Q: What does DFT (r2SCAN) give for Pd2AuAs [No. 63]?
A: The imaginary part of the interband dielectric function at 0.5 eV is 79, the imaginary part of the interband dielectric function at 0.75 eV is 70, the imaginary part of the interband dielectric function at 1 eV is 42, the imaginary part of the interband dielectric function at 1.25 eV is 29, the imaginary part of the interband dielectric function at 1.5 eV is 22 and the imaginary part of the interband dielectric function at 2 eV is 18.

Task: estimate the r2SCAN + spin-orbit coupling result for K3NaV2O7 [No. 12].
Answer: valence-band spin splitting 0.00 meV, valence-band spin-splitting coefficient α 0.00 eV Å, spin splitting ΔCB 0.00 meV and conduction-band spin-splitting coefficient α 0.00 eV Å

Task: estimate the r2SCAN shifted to the HSE06 gap + spin-orbit coupling result for CaBi2O(PO4)2 [No. 62].
Answer: direct-transition absorption onset at α = 1 × 10⁴ cm⁻¹ 3.45 eV, theoretical excess of the optical onset over the energy gap 0.07 eV, direct-transition absorption onset at α = 10 × 10⁴ cm⁻¹ 3.96 eV, optical absorption coefficient for vertical transitions at a wavelength of 589 nm 0.00 per μm and maximum theoretical PV efficiency for a 0.5-micrometer-thick absorber (direct absorption only) 1.0 %

Task: estimate the r2SCAN+rVV10 result for C30H22N2 [No. 2].
Answer: C 2p electron count per atom (filled states) 2.8, normalized first moment of the occupied C 2p projected density of states about the VBM -5.67 eV, H 1s electron count per atom (filled states) 0.7, normalized first moment of the occupied H 1s projected density of states about the VBM -6.90 eV, N 2p electron count per atom (filled states) 3.0 and normalized first moment of the occupied N 2p projected density of states about the VBM -6.27 eV